When Ag2Rh2TiS6 (C2/m) is calculated with DFT-r2SCAN, the Vzz(Ag) is 8.85 ×10²¹ V/m², the electric field gradient asymmetry η at the silver nucleus is 0.42, the Vzz(Rh) is -0.59 ×10²¹ V/m², the electric field gradient asymmetry η at the rhodium nucleus is 0.16, the Vzz(Ti) is -1.80 ×10²¹ V/m² and the electric field gradient asymmetry η at the titanium nucleus is 0.44.
When InScY2N (P4/mmm, #123) is calculated with DFT-r2SCAN, the Vzz(Y) is -13.4 ×10²¹ V/m², the electric field gradient asymmetry η at the yttrium nucleus is 0.01, the Vzz(Sc) is -8.57 ×10²¹ V/m², the electric field gradient asymmetry η at the scandium nucleus is 0.00, the Sc NQCC (absolute value) is 45.6 MHz and the position of the highest-frequency peak in the scandium NQR spectrum is 9.77 MHz.
When Na6RuF12 (P-1) is calculated with DFT-r2SCAN, the Vzz(Ru) is -1.68 ×10²¹ V/m², the electric field gradient asymmetry η at the ruthenium nucleus is 0.38, the Ru NQCC (absolute value) is 18.7 MHz and the position of the highest-frequency peak in the ruthenium NQR spectrum is 5.45 MHz.
We ran DFT-r2SCAN on In5Ni2Zr4 (P2/m, #10) and found that its Vzz(Ni) is -4.12 ×10²¹ V/m², its electric field gradient asymmetry η at the nickel nucleus is 0.76, its Ni NQCC (absolute value) is 16.2 MHz and its position of the highest-frequency peak in the nickel NQR spectrum is 8.81 MHz.